formula	symmetry	system	theory	result
YbNi2Si2	I4/mmm	-	r2SCAN	lowest zone-center optical phonon frequency (negative if imaginary) 131.0 cm-1
CaSiSeO6	P312	using the CaGeSeO6 cell parameters	GW (G0W0 from PBE)	computed lowest direct band-gap energy E_dir 5.350 eV
VAg4	C2/m	-	PBEsol+SOC	average DOS within approximately ±0.4 eV of the Fermi level 0.735 states/eV per atom; maximum local spin moment 2.294 μ_B; largest single-atom μ_orb (magnitude) 0.042 μ_B
rock-salt AlN	-	[110]–[001] shear strain: +1.2%	r2SCAN	⟨d_NN⟩ 2.017 Å; minimum first-shell coordination distance d_min of N 2.017 Å; maximum first-shell bond length around nitrogen 2.017 Å